Simulation summary

According to DFT (PBE), CoPt2NiSi4 (Pm, #6) (-1% uniaxial strain along [001]) has a N(E) within ~0.2 eV of EF of 0.271 states/eV per atom, an E_strained − E_unstrained of 0.884 meV per atom and a σ (uniaxial, tension positive) of -2.004 GPa. According to DFT (PBE), PtCoOSe (R3m, #160) (+3% uniaxial strain along [11-20], other dimensions held) (remark: doubtful) has a N(E) within ~0.2 eV of EF of 0.462 states/eV per atom. According to rSCAN, NiW (P4/mmm, #123) (+1.2% shear strain between [100] and [001]) has a N(E) within ~0.2 eV of EF of 0.849 states/eV per atom, an E_strained − E_unstrained of 0.914 meV per atom and a stress in shear of 1.903 GPa. At the rev-vdW-DF2 level, Pb2MnN2 (I4/mmm) shows a N(E) within ~0.2 eV of EF of 0.273 states/eV per atom and a largest on-site spin moment of 3.098 Bohr magnetons. At the WC level, alpha-Ga shows a N(E) within ~0.2 eV of EF of 0.214 states/eV per atom. According to r2SCAN meta-GGA, BaSrRu2O6 (P4/mmm) has a N(E) within ~0.2 eV of EF of 0.248 states/eV per atom and an electron spin polarization in an energy window around EF of -61.46 %. At the DFT (PBE) level, PtSi (F-43m, #216) (at 12 GPa) shows a N(E) within ~0.2 eV of EF of 0.391 states/eV per atom and an average Fermi velocity of 9.747 10⁵ m/s. At the DFT (PBE) level, TaOTe (Cmmm, #65) (on the lattice of TaOSe) shows a N(E) within ~0.2 eV of EF of 0.510 states/eV per atom. According to DFT-LDA, Co2GePd2Si5 (P4mm) has a N(E) within ~0.2 eV of EF of 0.523 states/eV per atom. At the DFT (PBEsol) level, ScNbIr6B (F-43m) shows a N(E) within ~0.2 eV of EF of 0.400 states/eV per atom. At the WC level, Mg2HgSn2S5 (I4/mmm, #139) (remark: doubtful) shows a N(E) within ~0.2 eV of EF of 0.187 states/eV per atom. At the DFT (PBE) level, Ta2W2MoN5 (P3m1, #156) (remark: doubtful: the k-mesh, or the interpolation on it, may be too coarse) shows a N(E) within ~0.2 eV of EF of 0.395 states/eV per atom.